Simulation summary

According to r²SCAN, LaEuScZrO6 (P21) has an enthalpy of formation of -3.70 eV atom⁻¹.
According to PBE, HfGe2 (Cmcm) has an enthalpy of formation of -0.47 eV atom⁻¹.
As measured, As2SO6 (phase not stated) has a formation enthalpy of -1194.3 kJ/mol, or -1.3754 eV/atom (298.15 K). At the r2SCAN+rVV10 level, As2SO6 (P2_12_12) shows an enthalpy of formation of -1.33 eV atom⁻¹.
At the r2SCAN0 level, AlLuF6 (Fm-3m) shows an enthalpy of formation of -4.23 eV atom⁻¹.
According to r²SCAN, ZnBiNaO4 (Pc) has an enthalpy of formation of -1.25 eV atom⁻¹.
According to r²SCAN, Bi2Ag3LiO6 (C2) has an enthalpy of formation of -0.88 eV atom⁻¹.
At the r²SCAN level, FeRb2O3 (C2/c) shows an enthalpy of formation of -1.62 eV atom⁻¹.
At the r²SCAN level, BaSrThHfO6 (R3) shows an enthalpy of formation of -3.60 eV atom⁻¹.
At the r²SCAN level, AgKPO4 (C2/c) shows an enthalpy of formation of -1.75 eV atom⁻¹.
At the r²SCAN level, Ca2Fe3O8 (C2/m) shows an enthalpy of formation of -2.02 eV atom⁻¹.
At the r2SCAN+D4 level, Cl2O4 (P21/m) shows an enthalpy of formation of 0.15 eV atom⁻¹.
According to r²SCAN, AlPtAc (P2_13) has an enthalpy of formation of -1.11 eV atom⁻¹.